First-principles data

With GFN1-xTB (tight binding), we obtain for B1 InN (at 3 GPa) a Hill-averaged shear modulus G_H of 77.51 GPa, a Young's modulus (Voigt–Reuss–Hill average) of 196.2 GPa and an enthalpy relative to the wurtzite phase of 69.47 meV/atom.

With MACE-MPA-0 (machine-learned potential), we obtain for Ni2In2SnSb in P-4m2, tetragonal (remark: without LO-TO splitting) a highest optical phonon frequency at Γ of 171 1/cm.